{"compound": "Cs₄AuAgAs₂", "space_group": "#12", "method": "PBEsol+D3(BJ)", "average volume per atom [Å3/atom]": 31.5}
{"compound": "HfSn₂GeO₈", "space_group": "#35", "method": "optPBE-vdW", "average volume per atom [Å3/atom]": 12.0}